Computed values

| crystal | space group | case | method | remark | result |
|---|---|---|---|---|---|
| V<sub>5</sub>Pd | Cmmm, No. 65 | under uniaxial strain of -1.5% in the [001] direction | MEAM (force field) | doubtful: it relaxed to a cell whose proportions differ from the given one's by over 8% | energy relative to the unstrained cell 0.548 meV/atom; uniaxial stress, positive in tension -0.894 GPa |
| FrPtF<sub>6</sub> | R-3m, No. 166 | +2% biaxial (0001) strain at constant perpendicular cell length | PET-MAD-S 1.6 (machine-learned potential) | doubtful: it relaxed to a cell whose proportions differ from the given one's by over 8% | energy relative to the unstrained cell 2.157 meV/atom; mean in-plane stress, positive in tension 0.884 GPa |
| AgCd<sub>2</sub>AlTe<sub>4</sub> | I-42m, No. 121 | +3% biaxial (001) strain at constant perpendicular cell length | TM | - | energy relative to the unstrained cell 15.21 meV/atom; mean in-plane stress, positive in tension 2.497 GPa |
| BaSrSn<sub>2</sub>N<sub>4</sub> | I-4, No. 82 | under uniaxial strain of -1% in the [110] direction | vdW-DF-cx | - | energy relative to the unstrained cell 0.001 meV/atom; uniaxial stress, positive in tension -0.044 GPa |
| InAlWO6 | P-31c, no. 163 | +3% biaxial strain in the (0001) plane | r2SCAN+D3(BJ)-ATM | - | energy relative to the unstrained cell 23.41 meV/atom; mean in-plane stress, positive in tension 11.18 GPa |
| Zn<sub>4</sub>SeS<sub>2</sub>Te | I-4, No. 82 | -2% equibiaxial strain in (100) | Stillinger-Weber (force field) | - | energy relative to the unstrained cell 6.543 meV/atom; mean in-plane stress, positive in tension -2.325 GPa |
| InGa<sub>2</sub>N<sub>3</sub> | I-4m2, No. 119 | under uniaxial strain of +3% in the [001] direction | MACE-MPA-0 (machine-learned potential) | - | energy relative to the unstrained cell 4.683 meV/atom; uniaxial stress, positive in tension 4.003 GPa |
| barium metatantalate | P-31m, No. 162 | +1.5% equibiaxial strain in (11-20) | r²SCAN | - | energy relative to the unstrained cell 2.882 meV/atom; mean in-plane stress, positive in tension 1.951 GPa |
| BeZn<sub>3</sub>Se<sub>4</sub> | Pm, No. 6 | +1.6% equibiaxial strain in (010) | GGA-PBEsol | - | energy relative to the unstrained cell 4.294 meV/atom; mean in-plane stress, positive in tension 2.040 GPa |
| SnSi<sub>2</sub>Ge<sub>3</sub> | I-4m2, No. 119 | under uniaxial strain of +1% in the [001] direction | GGA-PBEsol | - | energy relative to the unstrained cell 0.652 meV/atom; uniaxial stress, positive in tension 0.906 GPa |
| cubic CsCdCl3 | Pm-3m | +1.5% biaxial strain in the (001) plane | BLYP | - | energy relative to the unstrained cell 2.235 meV/atom; mean in-plane stress, positive in tension 0.716 GPa |
| HfZrSnS<sub>6</sub> | Cm, No. 8 | +2% equibiaxial strain in (001) | rVV10 | - | energy relative to the unstrained cell 7.918 meV/atom; mean in-plane stress, positive in tension 2.632 GPa |
| Ta2O5 | Pmmn | +1.5% uniaxial strain along [010] | GAM | - | energy relative to the unstrained cell 1.808 meV/atom; uniaxial stress, positive in tension 2.826 GPa |
| B<sub>3</sub>P<sub>2</sub>Sb | P3m1, No. 156 | -0.5% equibiaxial strain in (0001) | PET-OMat-S (machine-learned potential) | - | energy relative to the unstrained cell 0.699 meV/atom; mean in-plane stress, positive in tension -1.624 GPa |
| tetragonal potassium niobate | - | under uniaxial strain of +2% in the [001] direction | r2SCAN+D3(BJ)-ATM | - | energy relative to the unstrained cell 1.669 meV/atom; uniaxial stress, positive in tension 1.907 GPa |
| Rb<sub>2</sub>MgGeTe<sub>4</sub> | I-42m, No. 121 | +0.8% equibiaxial strain in (100) | LDA | - | energy relative to the unstrained cell 0.631 meV/atom; mean in-plane stress, positive in tension 0.381 GPa |